Computed values

rhombohedral Bi2CuNaTe4 (No. 160) by r²SCANh -> E_f -0.40 eV/atom
orthorhombic Bi4O8TeW (No. 30) by r²SCAN -> E_f -1.52 eV/atom
monoclinic ordered In0.25Ga0.75N (No. 8) by HSE06 -> E_f -0.35 eV/atom
CsSr2As (R-3m) by r²SCAN+rVV10 -> E_f -0.74 eV/atom
tetragonal As4CdGa6Se4 (No. 111) by r²SCAN+rVV10 -> E_f -0.56 eV/atom
hexagonal C3CaGa (No. 194) by r²SCAN -> E_f -0.29 eV/atom
orthorhombic Ca2CdSb2 (No. 36) by r²SCAN+rVV10 -> E_f -0.96 eV/atom
orthorhombic F3MgNbO2Zn (No. 31) by r²SCAN -> E_f -2.92 eV/atom
Tl3Nb4O8 (P-6m2) by r²SCAN -> E_f -2.12 eV/atom
monoclinic F3Mg2NbO2 (No. 6) by r²SCAN -> E_f -3.31 eV/atom
cubic GeIn4Na16Te12 (No. 197) by r²SCAN -> E_f -0.91 eV/atom
Ti2GeN (P63/mmc) by r²SCAN -> E_f -1.30 eV/atom
rhombohedral I6LiTa (No. 148) by r²SCAN+rVV10 -> E_f -0.70 eV/atom
monoclinic As6Pt4Sr (No. 15) by HSE06 -> E_f -0.82 eV/atom
monoclinic GdKNaS4Sc (No. 14) by r²SCAN -> E_f -2.07 eV/atom
trigonal C3Ca2MgO9 (No. 159) by r²SCAN -> E_f -2.35 eV/atom